DFT results

Task: estimate the r2SCAN+rVV10 result for Sr$_{4}$Ge$_{2}$Bi$_{5}$ (space group P2/m).
Answer: electronic density of states at the Fermi level N(E$_{F}$) 0.41 per eV per atom

Q: What does r2SCAN give for HfAu$_{4}$In (space group C2/m)?
A: The electronic density of states at the Fermi level N(E$_{F}$) is 0.18 per eV per atom.

Task: estimate the r2SCAN result for MgTi$_{2}$Rh$_{3}$ (space group P4/mmm).
Answer: electronic density of states at the Fermi level N(E$_{F}$) 0.59 per eV per atom

Q: What does r2SCAN+rVV10 give for TlAgI$_{3}$ (space group P2$_{1}$/m)?
A: The electronic density of states at the Fermi level N(E$_{F}$) is 0.41 per eV per atom.

Q: What does r2SCAN give for Mn$_{4}$Co$_{3}$Rh (space group I4/mmm)?
A: The electronic density of states at the Fermi level N(E$_{F}$) is 0.66 per eV per atom.

Task: estimate the r2SCAN result for ScMn$_{6}$AlGe$_{5}$ (space group P-6m2).
Answer: electronic density of states at the Fermi level N(E$_{F}$) 0.44 per eV per atom

Task: estimate the r2SCAN result for La$_{4}$PdGa$_{12}$ (space group Im-3m).
Answer: electronic density of states at the Fermi level N(E$_{F}$) 0.26 per eV per atom

Task: estimate the r2SCAN result for Rh$_{4}$AsP (space group P4/mmm).
Answer: electronic density of states at the Fermi level N(E$_{F}$) 0.32 per eV per atom